Task: estimate the HSE result for tetragonal intermetallic Zr$_{2}$TiGa$_{2}$(100) (space group P4/mbm, No. 127) (10.5 Å thick).
Answer: net magnetic moment 0.49 μB/atom